Computed values

| crystal | system | theory | remark | core-level Al 2p3/2 binding-energy shift (relative to the substrate's own line) [eV] |
|---|---|---|---|---|
| bare, unpassivated amorphous Al2O3 | surface Al atom (bonded to 3 O, and to Cl of the adsorbate; 0.2 Å below the adsorbate-free surface's top heavy atom) beside intact adsorbed BCl3, coverage 0.90 per nm² | HSE06 ΔSCF on r²SCAN+rVV10 geometries | its lab check passed, but had no case like this; one small patch, and a learned potential made the glass; at best metastable, as a reacted form is lower; a bond of the surface opens | -0.51 |